First-principles data

KBa3Sr4Ir4Ta4O24 (P-3m1) / r²SCAN (remark: the magnetic order is undecided) / magnetic moment 0.0 μB per atom
Hf6Zr7AsN12 (No. 187) / r²SCAN / magnetic moment 0.0 μB per atom
CoOs3Si4 (No. 146) / r²SCAN (remark: the magnetic order is undecided) / magnetic moment 0.1 μB per atom
Rb2O2 (rubidium peroxide) (No. 71) / r²SCAN / magnetic moment 0.0 μB per atom